DFT results

AgCuAl2Se4 [I-4] | r²SCAN (remark: without LO-TO splitting) | highest optical phonon frequency at Γ: 367 cm^-1
V2CSn MAX phase [P63/mmc] | HSE | lowest optical phonon frequency at Γ (imaginary shown as negative): 77.25 cm^-1
GeSi4 [C2/m, monoclinic] | WC (remark: doubtful: it includes the strain energy of another functional's geometry) | heat of formation: 0.0 eV atom⁻¹
SrSb2 [P2_1/m, monoclinic] | HISS (remark: doubtful) | theoretical energy gap: 0.6 eV